Computed values

Ag$_3$Ni$_3$La$_2$Sr (P$\bar{6}$2m, no. 189); vdW-DF3-opt1; average DOS within approximately ±0.2 eV of the Fermi level: 0.493 states/eV per atom
SnCuNi$_2$ (Fm$\bar{3}$m, no. 225), -3% biaxial strain in the (111) plane, other dimensions held; r²SCAN+SOC; average DOS within approximately ±0.2 eV of the Fermi level: 0.481 states/eV per atom; average band velocity magnitude at E$_F$: 6.784 10⁵ m/s; strain energy per atom: 31.93 meV/atom; mean in-plane stress σ$_∥$ (positive = tensile): -14.34 GPa
Al$_4$CuLuGe$_2$ (R$\bar{3}$m, no. 166); r²SCAN; average DOS within approximately ±0.2 eV of the Fermi level: 0.144 states/eV per atom
Sn$_2$Fe$_3$ (R$\bar{3}$m, no. 166), +1% uniaxial strain along [0001]; PBEsol; average DOS within approximately ±0.2 eV of the Fermi level: 0.548 states/eV per atom; spin polarization near E$_F$: 11.04 %; max. atomic spin moment m$_s$: 2.067 μB; strain energy per atom: 0.697 meV/atom; axial stress under uniaxial loading (tensile positive): 1.702 GPa; vs observed: unstrained Sn2Fe3 (rhombohedral, R-3m): ordered moment = 2.02 μB (for Fe, 4.2 K)
Mn2NiIn3 (P4/mmm), +3% biaxial strain in the (110) plane; MS-B86bl; average DOS within approximately ±0.2 eV of the Fermi level: 0.576 states/eV per atom; spin polarization near E$_F$: -37.72 %; max. atomic spin moment m$_s$: 3.485 μB
Ga$_2$NiSc$_2$ (Amm2, no. 38); r²SCAN; average DOS within approximately ±0.2 eV of the Fermi level: 0.593 states/eV per atom
CaY2TiP4 (P2/m); HSE06; average DOS within approximately ±0.2 eV of the Fermi level: 0.097 states/eV per atom
Co$_4$TaGe$_5$ (P4/mmm, no. 123); r²SCAN; average DOS within approximately ±0.2 eV of the Fermi level: 0.360 states/eV per atom; spin polarization near E$_F$: 5.29 %; max. atomic spin moment m$_s$: 1.009 μB
Cu$_4$La$_2$P$_3$ (I$\bar{4}$m2, no. 119), on the lattice of La2Pd4P3; PBEsol; average DOS within approximately ±0.2 eV of the Fermi level: 0.539 states/eV per atom
AlPt$_2$Sc (Fm$\bar{3}$m, no. 225); LDA (VWN); average DOS within approximately ±0.2 eV of the Fermi level: 0.451 states/eV per atom; average band velocity magnitude at E$_F$: 7.235 10⁵ m/s
BePbSn2As4 (I-4); PBEsol+D3; average DOS within approximately ±0.2 eV of the Fermi level: 0.494 states/eV per atom
VCsI$_6$ (F$\bar{4}$3m, no. 216); TPSS; average DOS within approximately ±0.2 eV of the Fermi level: 1.316 states/eV per atom; spin polarization near E$_F$: 64.98 %; max. atomic spin moment m$_s$: 1.011 μB
RuNiSi (P4/nmm), on the lattice of PtNiSi; optB88-vdW; average DOS within approximately ±0.2 eV of the Fermi level: 1.134 states/eV per atom; spin polarization near E$_F$: -22.21 %; max. atomic spin moment m$_s$: 0.621 μB
CrNi7 (Fm-3m); OFR2; average DOS within approximately ±0.2 eV of the Fermi level: 1.483 states/eV per atom; spin polarization near E$_F$: -27.14 %; max. atomic spin moment m$_s$: 2.392 μB
ZrAuGa (P63/mmc); OFR2; average DOS within approximately ±0.2 eV of the Fermi level: 0.718 states/eV per atom
GaNi$_2$Co (P4/mmm, no. 123), -2% biaxial strain in the (001) plane; LDA (VWN); average DOS within approximately ±0.2 eV of the Fermi level: 1.176 states/eV per atom; average band velocity magnitude at E$_F$: 2.008 10⁵ m/s; spin polarization near E$_F$: -61.20 %; max. atomic spin moment m$_s$: 1.147 μB
Nb6InGa (Pm-3), +2.4% uniaxial strain along [111]; HSE03 (remark: doubtful: the cells may differ in a second way, such as a distortion that only some of them made, so their differences needn't come from the stated change); average DOS within approximately ±0.2 eV of the Fermi level: 1.034 states/eV per atom
ZnCuCaGe$_2$ (I$\bar{4}$m2, no. 119); r²SCAN+SOC; average DOS within approximately ±0.2 eV of the Fermi level: 0.184 states/eV per atom
Al$_5$Ru$_4$Ni (P3m1, no. 156); mBEEF; average DOS within approximately ±0.2 eV of the Fermi level: 0.611 states/eV per atom
AlHf$_2$N (R$\bar{3}$m, no. 166); mBEEF; average DOS within approximately ±0.2 eV of the Fermi level: 0.330 states/eV per atom; average band velocity magnitude at E$_F$: 5.236 10⁵ m/s
VO2 (Fm-3m), on the lattice of WO2; LDA+U; average DOS within approximately ±0.2 eV of the Fermi level: 0.738 states/eV per atom; average band velocity magnitude at E$_F$: 1.974 10⁵ m/s; spin polarization near E$_F$: 85.69 %; max. atomic spin moment m$_s$: 1.381 μB
ZnPtY$_2$ (P4/mmm, no. 123); WC; average DOS within approximately ±0.2 eV of the Fermi level: 0.593 states/eV per atom; average band velocity magnitude at E$_F$: 4.543 10⁵ m/s; Voigt–Reuss–Hill shear modulus: 40.18 GPa; modulus of elasticity (Hill average): 105.3 GPa; C$_{11}$: 139.9 GPa; C$_{12}$: 77.29 GPa
PtPdTe3Se (P3m1); vdW-DF3-opt2; average DOS within approximately ±0.2 eV of the Fermi level: 0.490 states/eV per atom
Bi$_2$InAu$_2$Ag (P$\bar{4}$m2, no. 115), on the lattice of AgAu2InSb2; WC; average DOS within approximately ±0.2 eV of the Fermi level: 0.369 states/eV per atom